DFT results

Within rev-vdW-DF2//r²SCAN+rVV10, the etch step *RuO3 + *Cl → RuO3Cl(g) (the Ru is an adatom, and takes Cl from the terrace) on Cl-covered Ru(0001) (6.0 Cl atoms per nm² on the terrace) (in-plane supercell area: 1.01 nm2) (remark: not checked against measurements; the product is barely a minimum) is found to have an E_rxn to the adsorbed product state of 0.84 eV. CH3CH2CH2CH2(a) → CH3CH2CH2CH(a) + H(a) on the Mo(110) facet was studied in rev-vdW-DF2 (remark: not checked against measurements), where its ΔEr (each adsorbed species calculated separately) equals -0.40 eV.